First-principles data

Calculations on a missing scandium atom in ZnSc<sub>2</sub>S<sub>4</sub> thiospinel (under the most favorable growth conditions for the defect) with r²SCAN with HSE06 band edges (remark: further charges may be stable) yield a midgap formation energy of 3.00 eV.